First-principles data

Within r2SCAN molecular dynamics, the recoil ejection of Cl from the surface of initially bare Al(111), then modified (added Cl: 1.2 per nm²) (kick along the outward normal to the Cl atom, which has 1 Cl-Al bond to the surface and is outermost, 0.83 nm² cell at 0 K) (remark: not checked against measurements; the fragment may still share charge with the slab where its flight was stopped) is found to have an est. post-escape outward K.E. of Cl (recoil energy 4.799 eV) of 0.38 eV.

The recoil ejection of Cl from the surface of NiAl (110) (bare starting surface, added chlorine coverage 8.7 nm⁻²) (kick along the outward normal to the Cl atom, which has 1 Cl-Ni and 2 Cl-Al bonds to the surface and is outermost, 0.92 nm² cell at 0 K) was studied in r2SCAN molecular dynamics (remark: not checked against measurements; the fragment may still share charge with the slab where its flight was stopped), where its est. post-escape outward K.E. of Cl (recoil energy 3.829 eV) equals 0.09 eV.